Computed values

According to r²SCAN+SOC, Hg substituting for Ga (5-fold site) in Ca2CuGa3Al4 (C222) (1 in 9) (remark: doubtful: it includes the strain energy of another functional's geometry) has a ΔE_sub of -0.07 eV.

At the DFT-HSE06 level, Bi on the Pb site (site 2 of 2) in monoclinic Pb₆Se₅ (#12) (sublattice concentration 1/18) (remark: doubtful: it includes the strain energy of another functional's geometry) shows a ΔE_sub of 0.76 eV.

As measured, Cr2N (P-31m) has a work function of 3.45 eV (film, 298 K, ion-plasma coating on steel, glow-discharge cleaned, contact potential difference). According to DFT-HSE06, the (101̄0) surface of hexagonal Cr₂N (12.3 Å thick film) has a work function Φ of 4.32 eV.

According to r²SCAN+D3(BJ)-ATM, neutral antisite Ag on the As sublattice in tetragonal Ag₂ZnAsS₄ (#82) (32-atom supercell) has a density of states within about 0.4 eV of the Fermi energy of 0.226 states/eV per atom.

At the DFT-HSE06 level, a thin film exposing the (112̄0) face of BaNiF₆ (around 11 Å in thickness) shows an EA of 6.85 eV.

At the DFT-r2SCAN level, Ni on the Ti site in beta-Ti₃Au (#223) (sublattice concentration 1/24) shows a ΔE_sub of 0.39 eV.

At the TM level, Mg on the Hf site in trigonal HfB₂ (#164) (sublattice concentration 1/18) (remark: doubtful: it includes the strain energy of another functional's geometry) shows a ΔE_sub of 3.11 eV.

At the DFT-PBEsol level, orthorhombic Mn₂Co₂SiGe (#31) shows a spin polarization P close to the Fermi level of -25.12 %, a maximum local spin moment of 2.899 Bohr magnetons and an enthalpy of mixing ΔH_mix from the Pnma end members MnCoSi and MnCoGe of 4.680 meV/atom.